tetragonal NiAl2 in I4/mmm, No. 139 (ε_biax = +1% in the (001) plane) was studied in DFT (PBEsol), where its lowest optical phonon at the zone centre (negative if imaginary) equals 203.7 cm⁻¹.

cubic LiGa2 in Fm-3m, No. 225 (at the lattice parameters of AuGa2) was studied in RPBE (remark: without LO-TO splitting), where its highest zone-center phonon frequency equals 332 cm-1.

CsBa2PI2 in P-6m2 was studied in DFT-LDA, where its theoretical band gap equals 0.95 eV.

Within DFT (PBE), TiNiSi4 in R-3m (-0.5% uniaxial strain along [11-20]) is found to have a theoretical band gap of 0.00 eV.